[HSE06 + SOC] ZnS0.5Te0.5/Hg0.0625Zn0.9375S0.8125Te0.1875 on GaAs(001): conduction band offset (Hg0.0625Zn0.9375S0.8125Te0.1875 relative to ZnS0.5Te0.5) = -0.447 eV, valence band offset (ZnS0.5Te0.5 relative to Hg0.0625Zn0.9375S0.8125Te0.1875) = 0.469 eV, calculated band gap of ZnS0.5Te0.5 = 2.15 eV, calculated band gap of Hg0.0625Zn0.9375S0.8125Te0.1875 = 2.18 eV
[HSE06 + SOC] In0.875Ga0.125As–In0.5Al0.5As0.5Sb0.5 heterointerface, strained to In0.625Al0.375As (001): conduction band offset (In0.5Al0.5As0.5Sb0.5 relative to In0.875Ga0.125As) = 0.922 eV, valence band offset (In0.875Ga0.125As relative to In0.5Al0.5As0.5Sb0.5) = -0.214 eV, calculated band gap of In0.875Ga0.125As = 0.362 eV, calculated band gap of In0.5Al0.5As0.5Sb0.5 = 1.07 eV
[HSE06 + SOC] In0.125Al0.875As0.25Sb0.75/In0.375Al0.5Ga0.125As0.5Sb0.5 on AlSb(001): conduction band offset (In0.375Al0.5Ga0.125As0.5Sb0.5 relative to In0.125Al0.875As0.25Sb0.75) = -0.374 eV, valence band offset (In0.125Al0.875As0.25Sb0.75 relative to In0.375Al0.5Ga0.125As0.5Sb0.5) = -0.0121 eV, calculated band gap of In0.125Al0.875As0.25Sb0.75 = 1.34 eV, calculated band gap of In0.375Al0.5Ga0.125As0.5Sb0.5 = 0.949 eV
[HSE06 + SOC] Zn0.125Mg0.875Se–MgS0.25Se0.75 heterointerface, strained to InP (001): conduction band offset (MgS0.25Se0.75 relative to Zn0.125Mg0.875Se) = 0.128 eV, valence band offset (Zn0.125Mg0.875Se relative to MgS0.25Se0.75) = 0.199 eV, calculated band gap of Zn0.125Mg0.875Se = 3.30 eV, calculated band gap of MgS0.25Se0.75 = 3.62 eV
[HSE06 + SOC] In0.1875Al0.625Ga0.1875N/GaN on Al0.3125Ga0.6875N(0001): conduction band offset (GaN relative to In0.1875Al0.625Ga0.1875N) = -0.153 eV, calculated band gap of In0.1875Al0.625Ga0.1875N = 3.68 eV, calculated band gap of GaN = 3.27 eV
[HSE06 + SOC] In0.125Ga0.875As/In0.5Al0.4375Ga0.0625As on In0.375Al0.625As(110): conduction band offset (In0.5Al0.4375Ga0.0625As relative to In0.125Ga0.875As) = 0.409 eV, valence band offset (In0.125Ga0.875As relative to In0.5Al0.4375Ga0.0625As) = 0.246 eV, calculated band gap of In0.125Ga0.875As = 0.699 eV, calculated band gap of In0.5Al0.4375Ga0.0625As = 1.35 eV
[HSE06 + SOC] GaAs–In0.0625Al0.3125Ga0.625As heterointerface, strained to In0.125Al0.875As (001): conduction band offset (In0.0625Al0.3125Ga0.625As relative to GaAs) = 0.197 eV, valence band offset (GaAs relative to In0.0625Al0.3125Ga0.625As) = 0.206 eV, calculated band gap of GaAs = 1.14 eV, calculated band gap of In0.0625Al0.3125Ga0.625As = 1.54 eV
[HSE06 + SOC] InAs–In0.4375Ga0.5625As heterointerface, strained to In0.8125Ga0.1875As (001): conduction band offset (In0.4375Ga0.5625As relative to InAs) = 0.116 eV, valence band offset (InAs relative to In0.4375Ga0.5625As) = -0.0588 eV, calculated band gap of InAs = 0.313 eV, calculated band gap of In0.4375Ga0.5625As = 0.370 eV
[HSE06 + SOC] Zn0.1875Cd0.8125Se/Cd0.5625Mg0.4375S0.5625Se0.4375 on InP(001): conduction band offset (Cd0.5625Mg0.4375S0.5625Se0.4375 relative to Zn0.1875Cd0.8125Se) = 0.457 eV, valence band offset (Zn0.1875Cd0.8125Se relative to Cd0.5625Mg0.4375S0.5625Se0.4375) = 0.638 eV, calculated band gap of Zn0.1875Cd0.8125Se = 1.46 eV, calculated band gap of Cd0.5625Mg0.4375S0.5625Se0.4375 = 2.55 eV
[HSE06 + SOC] In0.25Ga0.75As–In0.3125Al0.1875Ga0.5As heterointerface, strained to In0.375Al0.625As (001): conduction band offset (In0.3125Al0.1875Ga0.5As relative to In0.25Ga0.75As) = 0.206 eV, valence band offset (In0.25Ga0.75As relative to In0.3125Al0.1875Ga0.5As) = 0.139 eV, calculated band gap of In0.25Ga0.75As = 0.750 eV, calculated band gap of In0.3125Al0.1875Ga0.5As = 1.10 eV
[HSE06 + SOC] In0.8125Al0.1875Sb/InSb on InSb(110): conduction band offset (InSb relative to In0.8125Al0.1875Sb) = -0.143 eV, valence band offset (In0.8125Al0.1875Sb relative to InSb) = -0.0549 eV, calculated band gap of In0.8125Al0.1875Sb = 0.275 eV, calculated band gap of InSb = 0.0771 eV
[HSE06 + SOC] InP0.75Sb0.25–InAs heterointerface, strained to InAs (001): conduction band offset (InAs relative to InP0.75Sb0.25) = -0.388 eV, valence band offset (InP0.75Sb0.25 relative to InAs) = 0.0376 eV, calculated band gap of InP0.75Sb0.25 = 0.650 eV, calculated band gap of InAs = 0.300 eV
[HSE06 + SOC] Al0.8125Ga0.1875N–In0.0625Al0.9375N heterointerface, strained to AlN (10−10): conduction band offset (In0.0625Al0.9375N relative to Al0.8125Ga0.1875N) = -0.115 eV, calculated band gap of Al0.8125Ga0.1875N = 5.14 eV, calculated band gap of In0.0625Al0.9375N = 5.04 eV
[HSE06 + SOC] Zn0.8125Mg0.1875Se–Zn0.25Mg0.75S heterointerface, strained to GaAs (001): conduction band offset (Zn0.25Mg0.75S relative to Zn0.8125Mg0.1875Se) = 0.368 eV, valence band offset (Zn0.8125Mg0.1875Se relative to Zn0.25Mg0.75S) = 1.20 eV, calculated band gap of Zn0.8125Mg0.1875Se = 2.49 eV, calculated band gap of Zn0.25Mg0.75S = 4.06 eV
[HSE06 + SOC] In0.1875Al0.8125As–InP heterointerface, strained to InP (001): conduction band offset (InP relative to In0.1875Al0.8125As) = -0.479 eV, valence band offset (In0.1875Al0.8125As relative to InP) = 0.110 eV, calculated band gap of In0.1875Al0.8125As = 1.75 eV, calculated band gap of InP = 1.38 eV
[HSE06 + SOC] AlAs0.625P0.375–In0.0625Al0.9375As heterointerface, strained to GaAs (110): conduction band offset (In0.0625Al0.9375As relative to AlAs0.625P0.375) = 0.130 eV, valence band offset (AlAs0.625P0.375 relative to In0.0625Al0.9375As) = -0.219 eV, calculated band gap of AlAs0.625P0.375 = 1.99 eV, calculated band gap of In0.0625Al0.9375As = 1.90 eV
[a dielectric-dependent hybrid + SOC] K0.5Ag0.5TaO3–LaScO3 heterointerface, strained to PbSnO3 (001) (remark: this method failed a lab check: barrier for electrons): conduction band offset (LaScO3 relative to K0.5Ag0.5TaO3) = 2.33 eV
[HSE06 + SOC] Al0.1875Ga0.8125P–Al0.5Ga0.5P heterointerface, strained to Al0.1875Ga0.8125P (001): conduction band offset (Al0.5Ga0.5P relative to Al0.1875Ga0.8125P) = -0.204 eV, valence band offset (Al0.1875Ga0.8125P relative to Al0.5Ga0.5P) = 0.182 eV, calculated band gap of Al0.1875Ga0.8125P = 2.24 eV, calculated band gap of Al0.5Ga0.5P = 2.22 eV
[HSE06 + SOC] In0.25Ga0.75As–In0.5Al0.5As0.375P0.625 heterointerface, strained to In0.1875Al0.8125As (001): conduction band offset (In0.5Al0.5As0.375P0.625 relative to In0.25Ga0.75As) = 0.590 eV, valence band offset (In0.25Ga0.75As relative to In0.5Al0.5As0.375P0.625) = 0.536 eV, calculated band gap of In0.25Ga0.75As = 0.894 eV, calculated band gap of In0.5Al0.5As0.375P0.625 = 2.02 eV
[a dielectric-dependent hybrid + SOC] β-Al1.5Ga0.5O3–β-Al1.5In0.5O3 heterointerface, strained to β-Al0.75Ga1.25O3 (001): conduction band offset (β-Al1.5In0.5O3 relative to β-Al1.5Ga0.5O3) = -0.554 eV, calculated band gap of β-Al1.5Ga0.5O3 = 6.83 eV, calculated band gap of β-Al1.5In0.5O3 = 6.15 eV
[HSE06 + SOC] Zn0.375Cd0.625Se–Zn0.3125Cd0.6875S heterointerface, strained to InP (001): conduction band offset (Zn0.3125Cd0.6875S relative to Zn0.375Cd0.625Se) = 0.108 eV, valence band offset (Zn0.375Cd0.625Se relative to Zn0.3125Cd0.6875S) = 0.461 eV, calculated band gap of Zn0.375Cd0.625Se = 1.62 eV, calculated band gap of Zn0.3125Cd0.6875S = 2.19 eV
[HSE06 + SOC] GaSb–Al0.1875Ga0.8125Sb heterointerface, strained to Al0.1875Ga0.8125Sb (110): conduction band offset (Al0.1875Ga0.8125Sb relative to GaSb) = 0.129 eV, valence band offset (GaSb relative to Al0.1875Ga0.8125Sb) = 0.0937 eV, calculated band gap of GaSb = 0.562 eV, calculated band gap of Al0.1875Ga0.8125Sb = 0.785 eV
[HSE06 + SOC] In0.375Ga0.625P–In0.5625Al0.4375P heterointerface, strained to GaAs (001): conduction band offset (In0.5625Al0.4375P relative to In0.375Ga0.625P) = 0.00264 eV, valence band offset (In0.375Ga0.625P relative to In0.5625Al0.4375P) = 0.249 eV, calculated band gap of In0.375Ga0.625P = 1.95 eV, calculated band gap of In0.5625Al0.4375P = 2.20 eV
[HSE06 + SOC] InAs0.25P0.0625Sb0.6875–InAs0.0625P0.1875Sb0.75 heterointerface, strained to InP0.25Sb0.75 (001) (remark: a layer has next to no gap): conduction band offset (InAs0.0625P0.1875Sb0.75 relative to InAs0.25P0.0625Sb0.6875) = 0.118 eV, valence band offset (InAs0.25P0.0625Sb0.6875 relative to InAs0.0625P0.1875Sb0.75) = -0.0129 eV, calculated band gap of InAs0.25P0.0625Sb0.6875 = 0.0198 eV, calculated band gap of InAs0.0625P0.1875Sb0.75 = 0.125 eV